GaAs, vacancy–carbon defect pair (V_As–C_As), total spin moment of 1 μB in the -1 charge state and 0 μB in the -2 charge state | r²SCAN (remark: one charge is never the lowest (negative U); the pair isn't bound at some charges; such values missed their lab check) | relaxation energy (charge -1, from the geometry of charge -2) 0.60 eV | relaxation energy (charge -2, from the geometry of charge -1) 0.38 eV
Q³ α-cristobalite SiO2(101) surface (4.9 SiOH nm⁻²), band of the scissor of SiH2 bonded to Cl and O (one mode per cell) at the reacting site after the step O-SiMe3* + SiH2Cl2 → O-SiH2Cl* + SiMe3Cl (earlier: SiMe3(NMe2) binds at O-H and loses NMe2 as HNMe2), in-plane cell area of 1.6 nm² | rev-vdW-DF2 (remark: not checked against measurements; the product may have lower forms) | infrared intensity (per cell, field normal to the surface) 33 km/mol
4H-SiC:Tl (P63mc, [Tl] = 3.0×10²¹ cm⁻³, 6.25% of C sites), dopants: neutral and periodic, site: hexagonal, neighbors: 4 Si, lattice: undoped r2SCAN, site symmetry: 3m, SOC: off | LAK on r2SCAN geometries (remark: not checked against measurements; the structure may be peculiar to so small a cell; another form is close in energy, and other methods may prefer it; the conduction band edge is ill-defined) | shift on doping of the lowest level into which the conduction band edge splits -3.115 eV | spectral weight of the lowest level into which the conduction band edge splits 10 % | shift on doping of the second-lowest level into which the conduction band edge splits -0.142 eV | spectral weight of the second-lowest level into which the conduction band edge splits 13 % | shift on doping of the third-lowest level into which the conduction band edge splits 0.256 eV | spectral weight of the third-lowest level into which the conduction band edge splits 36 %
Ga-Zn-O in the amorphous phase (Ga:Zn at. ratio 5:1), Ga atom (with a share of the trapped electrons; neighbours O at 1.90, 1.94 and 1.95 Å; H at 2.07 Å; nearest metal Ga at 2.57 Å; 1.61 Å from the defect) at an O vacancy holding one H (charge -1; as H on metal; the missing O was bonded to 3 Ga; nearest metals Ga at 1.6 Å, Ga at 1.7 Å, Ga at 2.2 Å, Ga at 3.2 Å and Ga at 3.3 Å) | r2SCAN ΔSCF (remark: not checked against measurements; a learned potential made the glass; metals trap two of the electrons; without the cell's charged background, about 0.2 eV higher per unit of positive charge) | core-level Ga 2p binding-energy shift (relative to its element's mean in the defect-free film) -0.33 eV